Computed values

PBEsol on rescaled r2SCAN geometries predicts that Ar bound to the Ti vacancy in titanium aluminum nitride TiAlN₂ in I4₁/amd (remark: not checked against measurements; the small cell strains the interstitial, raising its energy; the lone vacancy reconstructs, with one Al atom moved from its own site to a site of Ti) has a base-10 logarithm of the number of vacancies per host atom needed to bind half of the argon atoms at 100 °C of -68.0, a base-10 logarithm of the number of vacancies per host atom needed to bind half of the argon atoms at 400 °C of -37.7 and a base-10 logarithm of the number of vacancies per host atom needed to bind half of the argon atoms at 800 °C of -23.6.